Task: estimate the r2SCAN+rVV10 result for Ca5Au2Cd (I4/mcm).
Answer: density 5.09 g/cm³, energy above competing phases -18 meV/atom, cohesive energy 3.07 eV/atom and states at Fermi level 0.66 per eV per atom

Q: What does DFT (PBEsol) give for Na2PtH3 (sodium platinum hydride) (#131)?
A: The net magnetic moment is 0.0 μB per atom.